With DFT (PBE), we obtain for LaCuOSe (space group P4/nmm) (+1% biaxial strain in the (110) plane) (remark: doubtful) a mean in-plane stress σ∥ (positive = tensile) of 1.318 GPa. Calculations on Sc2MnO3S (space group P-6m2) with DFT (PBEsol) yield a calculated density of 3.524 g/cc, a mean nearest-neighbour distance of 2.092 Å, a unit-cell parameter a of 3.344 Å and a mean distance d_avg of the 3 nearest atoms from the Mn site of 1.931 Å. With DFT (PBEsol), we obtain for VW₃Ge₂Si₆ (space group Cm) (+2% biaxial strain in the (100) plane) a D(E) averaged from about 0.4 eV below to about 0.4 eV above EF of 0.269 states/eV per atom, a strain energy of 14.99 meV per atom and a mean in-plane stress σ∥ (positive = tensile) of 8.652 GPa. Calculations on GeSi4C5 (space group I-4) (-2% uniaxial strain along [110]) with GFN1-xTB (tight binding) yield an average electron effective mass of 0.42 m₀. Calculations on A15 Cr₃Ge (on the lattice of Cr3Si) with DFT (PBEsol) yield a mean nearest-neighbour distance of 2.299 Å and a mean distance d_avg of the 12 nearest atoms from the Ge site of 2.496 Å. Calculations on a two-dimensional crystal of GeSb₂STe₃ (+3% uniaxial strain in its plane, at right angles to a shortest lattice vector) with r2SCAN meta-GGA (remark: doubtful) yield an average electron effective mass of 0.30 m₀. Calculations on V₆O₁₃ (space group C2/m) (-0.5% biaxial strain in the (001) plane) with DFT (PBE) yield a D(E) averaged from about 0.4 eV below to about 0.4 eV above EF of 0.318 states/eV per atom, a near-EF spin polarization of 64.20 %, a highest spin moment of any atom of 0.731 Bohr magnetons, a strain energy of 0.685 meV per atom and a mean in-plane stress σ∥ (positive = tensile) of -1.871 GPa. Calculations on CsAuSe (space group Cmcm) (+3.6% uniaxial strain along [100]) with PW91 yield a computed smallest valence-to-conduction band gap at the same k-point of 1.857 eV. Calculations on CaZnO2 (space group P3m1) with r2SCAN meta-GGA yield a direction-averaged optical dielectric constant of 3.757 and a n∞ (orientational average) of 1.938. With HSE06@PBE, we obtain for HfSn₃O₈ (space group Pmm2) a computed smallest valence-to-conduction band gap at the same k-point of 2.970 eV. Calculations on Al₄SbP₃ (space group P4̄3m) with PET-MAD-S 1.6 (machine-learned potential) yield a K0 of 68 GPa. With DFT (PBEsol), we obtain for HfSi₃O₈ (space group P3m1) a ΔHf of -2.94 eV/atom.